Calculated properties

Ti3AlO6 [R3] was studied in MACE-MPA-0 (machine-learned potential), where its formation energy equals -3.01 eV/atom.
Within LDA, a slab model of the (111) surface of Co₃Ti (≈8 Å thick, Co → Pt substitution at the outermost Co sites) is found to have a magnetic moment of 0.33 μB/atom.
When SSn (Pnma) is measured, the ionisation energy is 4.71 eV (single crystal, 300 K, XPS). Within HSE06@PBE, the (010) face of orthorhombic SSn [Pnma] (film thickness 8.0 Å) is found to have an ionization potential of 5.49 eV.
Within PET-OMat-S (machine-learned potential), rhombohedral BaIPZr [R3m] is found to have a lowest optical phonon at the zone centre (negative if imaginary) of 64.00 cm⁻¹.
Within vdW-DF-cx, the (100) surface of NiIrSi2 [Pmn21] (3.4 Å film) (remark: doubtful: it includes the strain energy of another functional's geometry) is found to have a surface energy of 2.24 J/m2.
Within PBE, tetragonal Al₅CoMoTi [P4/mmm] is found to have a density of states within about 0.4 eV of the Fermi level of 0.742 states/eV per atom.
A neutral missing Ru atom (v_Ru) in rutile O₂Ru (supercell of 24 atoms, under oxygen-rich conditions) was studied in PBEsol, where its formation energy equals -0.56 eV.
Mg4CdS5 [Cm] was studied in HSE06@PBE, where its calculated widest gap near the Fermi level equals 3.188 eV and its calculated gap between filled and empty levels equals 3.188 eV.
Within PBEsol, the (110) face of CaC2-type C₂La (film thickness 8.3 Å) is found to have a density of states within about 0.2 eV of the Fermi level of 0.315 states/eV per atom.
monoclinic CGe₃Si₄ [Cm] was studied in PBEsol, where its formation energy equals 0.23 eV/atom.
Within PET-OMAD-S+D3(BJ) (machine-learned potential), a sheet of β-InSe [P63/mmc] (2 layers) is found to have a cleavage energy of 0.50 J/m2.
monoclinic Ag₃K₂Na₃Se₄ [Cm] was studied in PBE+D3 (remark: doubtful: it includes the strain energy of another functional's geometry), where its energy of mixing from KAg3Se2 and KNa3Se2 in the C2/m structure equals -20.45 meV/atom.
Within HSE06@PBE, a sheet of InGaSSe [R3m] (3 layers) is found to have a calculated band gap of 1.57 eV.
The (010) face of monoclinic Al₂CuNi [Cm] (film thickness 4.4 Å) was studied in r2SCAN (remark: doubtful: it includes the strain energy of another functional's geometry), where its surface energy equals 1.94 J/m2.
Within PBE, SrPbS2O6 [Pm] is found to have a longitudinal speed of sound in a polycrystal of 4.058 km/s, a transverse speed of sound in a polycrystal of 2.156 km/s and an elastic Debye temperature of 290.3 K.
Within PBEsol, the (11-20) face of hexagonal CoCu [P-6m2] (film thickness 7.4 Å) is found to have a mean distance to the nearest neighbour of 2.353 Å, a distance between the film's outermost nuclei of 6.119 Å and a shortest distance between two atoms of 2.281 Å.
The (101) face of tetragonal Ga₄Ti₂Y [I4/mmm] (film thickness 8.3 Å) was studied in r2SCAN (remark: doubtful: it includes the strain energy of another functional's geometry), where its surface energy equals 1.46 J/m2.
The (010) face of orthorhombic GePt₂Si [Pmc2₁] (film thickness 12.2 Å) was studied in PBE, where its density of states within about 0.2 eV of the Fermi level equals 0.479 states/eV per atom.
Within HSE06@PBE, the (001) face of orthorhombic AuKNa₂O₂ [Pnnm] (film thickness 4.0 Å) is found to have an ionization potential of 3.36 eV.
A neutral missing Cl atom (v_Cl) (5-fold site) in orthorhombic Cl₄MnNa₂ [Pbam] (supercell of 28 atoms) was studied in PBEsol, where its net spin moment of the cell equals 19 μB and its largest spin moment on one atom equals 4.171 μB.
L12 PdAu3 [Pm-3m] was studied in PBEsol, where its volume equals 16.6 Å³/atom.
Within AM05, monoclinic Ge₂N₈Si₃Zr [C2/m] is found to have an electron effective mass of 0.35 m_e.
A neutral Fe antisite on the Mn site (Fe_Mn) in trigonal FeMnNi [P3m1] (supercell of 27 atoms) was studied in PBEsol (remark: doubtful), where its mean outward shift of the defect site's first shell of neighbours equals 0.004 Å and its largest shift of a host atom equals 0.019 Å.
Within SCAN, a two-dimensional structure of monoclinic MoS₆W₂ [Cm] (2-layer-thick film) is found to have a calculated band gap of 1.34 eV.